Computed values

Calculations on CdHg₂Se₂Te(100) surface (Cmc2₁) (19.8-Å-thick slab) with vdW-DF2 yield an E_vac − E_CBM of 5.26 eV.
With HISS, we obtain for Ba₂BiHgSb(100) surface (Cmc2₁) (9.8-Å-thick slab) an E_vac − E_CBM of 2.68 eV.